Calculated properties

Formula; Symmetry; System; Functional; Remark; Strain perpendicular to the (0001) plane [%]
rhombohedral EuMnO2; R-3m, No. 166; biaxial ε∥ = +1%, (0001) plane; DFT (PBE); not the ground state; -0.859
klockmannite CuSe; P63/mmc; +0.75% biaxial strain in the (0001) plane; r2SCAN meta-GGA; -; -0.291
trigonal GaInNSb; P3m1, No. 156; biaxial ε∥ = +1%, (0001) plane; DFT (PBEsol); -; -0.700
hexagonal Ba3Nb2O9Pb; P63/mmc, No. 194; biaxial ε∥ = +0.5%, (0001) plane; DFT (PBEsol); -; -0.336
trigonal ordered MoSe1.5Te0.5; P3m1, No. 156; biaxial ε∥ = -0.5%, (0001) plane; PBE+D3(BJ); -; 0.208
rhombohedral NaNbO3 (sodium niobium oxide); R3c, No. 161; biaxial ε∥ = +2.4%, (0001) plane; DFT (PBEsol); -; -1.457
trigonal ZrTe2 (zirconium ditelluride); P-3m1, No. 164; biaxial ε∥ = -1%, (0001) plane; PBE+D3(BJ); -; 0.477
MnS; R-3m; -2.4% biaxial strain in the (0001) plane; DFT (PBEsol); -; 2.304
trigonal InTe3V; P3m1, No. 156; biaxial ε∥ = -2%, (0001) plane; PBE+D3(BJ); -; 1.291
rhombohedral CHfN4Zr4; R3m, No. 160; biaxial ε∥ = +1.5%, (0001) plane; DFT (PBE); -; -1.083
trigonal ordered In0.75Ga0.25Se0.75S0.25; P3m1, No. 156; biaxial ε∥ = -2.4%, (0001) plane; PBE+D3(BJ); -; 1.344
hexagonal H6LaO6Y; P-6, No. 174; biaxial ε∥ = +2.4%, (0001) plane; r2SCAN meta-GGA; -; -1.568
rhombohedral ordered Ta0.6Nb0.4C; R-3m, No. 166; biaxial ε∥ = +0.5%, (0001) plane; DFT (PBEsol); -; -0.363
MgZn2O3; P3m1; -2% biaxial strain in the (0001) plane; DFT (PBEsol); -; 2.055
hcp La; P63/mmc; +1% biaxial strain in the (0001) plane; DFT-LDA; -; -1.034
ScGa2AlN4; P3m1; +2.4% biaxial strain in the (0001) plane; DFT (PBE); -; -1.665
hexagonal AlHf4N3; P63/mmc, No. 194; biaxial ε∥ = +1.5%, (0001) plane; DFT (PBE); -; -1.073
hexagonal C2SiZr; P63mc, No. 186; biaxial ε∥ = -2%, (0001) plane; DFT (PBEsol); -; 1.051
trigonal As2CaMg2; P-3m1, No. 164; biaxial ε∥ = +0.8%, (0001) plane; DFT (PBEsol); -; -0.494
beta-GaSe; P63/mmc; +0.8% biaxial strain in the (0001) plane; PBE+D3(BJ); -; -0.454
rhombohedral ordered Sn0.75Ge0.25Te0.75Se0.25; R3m, No. 160; biaxial ε∥ = -3%, (0001) plane; DFT (PBEsol); -; 4.399
rhombohedral AlBiO3; R-3, No. 148; biaxial ε∥ = +2.4%, (0001) plane; PBE+D3(BJ); doubtful: the reference from which the result counts may be unsound; -5.998
trigonal CaO2Zn; P3m1, No. 156; biaxial ε∥ = +2%, (0001) plane; DFT (PBEsol); -; -1.510
trigonal ordered W0.5Mo0.5S1.5Te0.5; P3m1, No. 156; biaxial ε∥ = -1.5%, (0001) plane; PBE+D3(BJ); -; 0.530